First-principles data

Q: What does rev-vdW-DF2 give for solid Fe(C14H16) (C14H16 has SMILES CC(CCc1ccc[cH-]1)c1ccc[cH-]1) (molecular crystal in the P21/c structure, primitive cell of 4 formula units) (remark: this method missed its lab check on differences between like compounds)?
A: The ΔE_ZPE (gas minus crystal) is -3.8 kJ/mol.